Computed values

[r2SCAN+rVV10] BaPdSnBi in No. 63: real part ε_1 of the complex permittivity for 633 nm light = -4.5, optical dielectric constant (imaginary part, 633 nm) = 17
[r2SCAN meta-GGA] YRhCu2 in I4/mmm: real part ε_1 of the complex permittivity for 633 nm light = 4.8, optical dielectric constant (imaginary part, 633 nm) = 27
[r2SCAN meta-GGA] SrMg4Ir in No. 51: real part ε_1 of the complex permittivity for 633 nm light = -8.4, optical dielectric constant (imaginary part, 633 nm) = 11
[r2SCAN meta-GGA] La2Rh4Ge3Bi in P-4m2: real part ε_1 of the complex permittivity for 633 nm light = -2.4, optical dielectric constant (imaginary part, 633 nm) = 14
[r2SCAN meta-GGA] CaMg5Rh6 in No. 71: real part ε_1 of the complex permittivity for 633 nm light = -6.1, optical dielectric constant (imaginary part, 633 nm) = 12
[r2SCAN meta-GGA] Na2Cu2SnS4 in No. 12: real part ε_1 of the complex permittivity for 633 nm light = 3.2, optical dielectric constant (imaginary part, 633 nm) = 5.3
[r2SCAN meta-GGA] Ba2MgAu3Ga4 in No. 115: real part ε_1 of the complex permittivity for 633 nm light = -7.1, optical dielectric constant (imaginary part, 633 nm) = 16
[r2SCAN meta-GGA] Ni3Pd3Ge2Si in No. 189: real part ε_1 of the complex permittivity for 633 nm light = -0.46, optical dielectric constant (imaginary part, 633 nm) = 19
[r2SCAN meta-GGA] MgNiIrSn in No. 119: real part ε_1 of the complex permittivity for 633 nm light = -1.9, optical dielectric constant (imaginary part, 633 nm) = 16
[r2SCAN meta-GGA] BiSc2MoO8 in Cmmm: real part ε_1 of the complex permittivity for 633 nm light = 5.8, optical dielectric constant (imaginary part, 633 nm) = 1.1
[r2SCAN+rVV10] Pt2SnBi3 in No. 6: real part ε_1 of the complex permittivity for 633 nm light = 1.0, optical dielectric constant (imaginary part, 633 nm) = 30
[r2SCAN meta-GGA] La2PdPt2 in Immm: real part ε_1 of the complex permittivity for 633 nm light = 2.5, optical dielectric constant (imaginary part, 633 nm) = 14